SnTi2PbO6 (Pmm2) by DFT-r2SCAN => calculated density 6.39 g cm⁻³, energy relative to the most stable decomposition products 48 meV per atom, crystal binding energy relative to isolated atoms 5.76 eV/atom
CuYPbSe3 (Cmcm) by DFT-r2SCAN => calculated density 6.80 g cm⁻³, energy relative to the most stable decomposition products -6 meV per atom, crystal binding energy relative to isolated atoms 4.26 eV/atom [expt.: CuYPbSe3 (orthorhombic): density = 6.9279 g/cm³ (calculated from lattice parameters, X-ray)]